DFT results

zirconium(IV) chloride (ZrCl₄) (space group P2/c) was studied in PBE0@PBE, where its theoretical band gap equals 5.94 eV.
TaNb₂Si₉C₁₂ (space group P31m) was studied in PBE, where its theoretical band gap equals 0.00 eV.
The (11-20) surface of Mg2SSe (space group P3m1) (8.3 Å film) was studied in HSE06@PBE, where its theoretical band gap equals 4.00 eV.
Within PBE0@PBE, a sheet of InI (space group Cmcm) (3 layers) is found to have a theoretical band gap of 2.61 eV.